Calculated properties

* SbTe3 in R3m: GGA-PBEsol V/N 29.9 Å^3/atom
* ScGaN2 in R-3m: GGA-PBE heat of formation -1.12 eV per atom
* Ge2Ga2Te5 in P-3m1, under biaxial strain of +1% in the (0001) plane: rev-vdW-DF2 (remark: doubtful) DOS near EF (about ±0.2 eV) 0.383 states/eV per atom, ΔE vs. the undeformed cell 1.187 meV/atom
* Y3AlSc2N6 in P2/m: PET-OMat-S (machine-learned potential) V/N 12.7 Å^3/atom
* NiFe3Sb4 in P2/m: rSCAN calculated band gap 0.00 eV
* Sb2TaNbS8, nanosheet, biaxial strain ε∥ = -1%: PET-OMAD-S (machine-learned potential) lowest zone-centre optic mode frequency (negative when imaginary) 32.91 cm⁻¹
* hexagonal close-packed Al, under biaxial strain of -2.4% in the (0001) plane: SCAN (remark: without LO-TO splitting) highest-frequency Γ mode without LO–TO splitting 300 cm⁻¹
* CoRh in P-6m2, under biaxial strain of -1.2% in the (10-10) plane: SevenNet-l3i5 (machine-learned potential) V/N 12.4 Å^3/atom
* ZnCu6 in R-3m, under biaxial strain of +1.5% in the (0001) plane: PET-OMat-S (machine-learned potential) V/N 12.3 Å^3/atom
* Nb4ZrN5 in R-3m: GGA-PBE DOS near EF (about ±0.2 eV) 0.430 states/eV per atom
* Ga4EuCsH4 in P2/m: GGA-PBEsol magnetic moment 0.67 μB/atom
* MnRuS4 in Cmmm: GGA-PBEsol (remark: not the ground state) DOS near EF (about ±0.2 eV) 0.830 states/eV per atom, spin polarization ratio near the Fermi energy 9.59 %, largest local magnetic moment (spin contribution) 2.164 μB
* GaMnS2I in P2/m: PBE+U magnetic moment 0.00 μB/atom
* AlCo2W in P4/mmm, with the lattice vectors of NbCo2Al: MACE-MPA-0 (machine-learned potential) lowest zone-centre optic mode frequency (negative when imaginary) 104.5 cm⁻¹
* Zn2Mn6BN in P4/mmm: MACE-MPA-0 (machine-learned potential) GH 77.16 GPa, Hill Young's modulus EH 195.1 GPa, elastic stiffness constant C11 257.4 GPa, elastic stiffness constant C12 70.83 GPa, elastic stiffness constant C13 80.80 GPa, elastic stiffness constant C33 262.6 GPa
* InScZrC in P-6m2, under biaxial strain of -2% in the (10-10) plane: GGA-PBEsol calculated band gap 0.00 eV
* Ni2PtFe in Pmm2: EAM (force field) GH 55.08 GPa, Hill Young's modulus EH 150.0 GPa, Poisson's ratio νH in the Hill approximation 0.362, isotropic aggregate VP 4.409 km/s, transverse sound velocity vt of the polycrystalline aggregate 2.052 km/s, elastic Debye temperature θD 303.1 K
* Cr2AgK3O8 in P-3m1: GGA-PBE lowest zone-centre optic mode frequency (negative when imaginary) 14.16 cm⁻¹
* Sn2Pd3Ag3 in Pm: GGA-PBEsol heat of formation -0.31 eV per atom
* WCoAl10 in R-3: GGA-PBEsol density 4.775 g/cm³, average nearest-neighbor distance ⟨dNN⟩ 2.666 Å, lattice constant a 4.875 Å, length of lattice vector c 25.98 Å, average nearest-neighbor distance at the 12-coordinate W site 2.770 Å
* AlTi2O4 in Fd-3m: GGA-PBE DOS near EF (about ±0.4 eV) 0.495 states/eV per atom
* VLi2Se2 in P-4m2, P-4m2 atomic arrangement with 33% mixed pairs: GGA-PBEsol magnetic moment 0.60 μB/atom
* Co4Ru2MoW in Amm2, under biaxial strain of +3% in the (001) plane: WC DOS near EF (about ±0.2 eV) 0.887 states/eV per atom
* GaSe, sheet, +0.75% biaxial strain in its plane: vdW-DF2 calculated lowest direct bandgap 1.129 eV
* Al3P2As in P3m1: GFN1-xTB (tight binding) lowest zone-centre optic mode frequency (negative when imaginary) 60.24 cm⁻¹
* Sc2InAl2N5 in C2/m: GGA-PBEsol harmonic mean of the directional hole effective masses 0.581 m_0
* Ge3Si3N8 in R3, under biaxial strain of -1.2% in the (10-10) plane: MACE-MPA-0 (machine-learned potential) ΔE vs. the undeformed cell 4.175 meV/atom, direction-averaged in-plane stress σip (positive for tension) -5.240 GPa
* CuAu-ordered InGaSb2: MS2 (remark: doubtful: the gap is so narrow that the bands may be crossed or inverted) calculated lowest direct bandgap 0.025 eV; vs experiment: Ga0.5In0.5Sb (alloy, F-43m): band gap 0.43 eV
* W2SSe3 in Pmn21, +3.6% shear strain between [100] and [010]: HSE06@PBE calculated lowest direct bandgap 1.668 eV
* Al3PAs2 in P3m1: GGA-PBEsol static relative permittivity 11.2
* SnCe3 in Pm-3m: r²SCAN DOS near EF (about ±0.2 eV) 1.594 states/eV per atom, avg. Fermi velocity vF 1.712 10⁵ m/s, spin polarization ratio near the Fermi energy 48.28 %, largest local magnetic moment (spin contribution) 1.286 μB
* NbAlO4 in P-4m2: LDA calculated band gap 2.11 eV